AgPt3Cu2Al2 [Fmmm] was studied in r²SCAN+SOC (remark: doubtful: the cell and its end members may not have kept one structure), where its enthalpy of mixing ΔH_mix from the P4/mmm end members Pt2CuAl and Ag2CuAl equals -0.754 meV per atom.